DFT results

free-standing HfO2 slab (parent phase: polar orthorhombic Pca21, orientation: (100), cation layers: 6), polar axis c, 1×2 cell, bare, doped with 1 La for Hf and 1 interstitial H per 51 Å² cell, dopants in the middle layers by r2SCAN+rVV10 (remark: not checked against measurements; the doped film is only metastable) → average bond-vector distortion on doping, cation layer 1 from the surface, two-face average 0.10 Å, average bond-vector distortion on doping, cation layer 2 from the surface, two-face average 0.15 Å, average bond-vector distortion on doping, cation layer 3 from the surface, two-face average 0.18 Å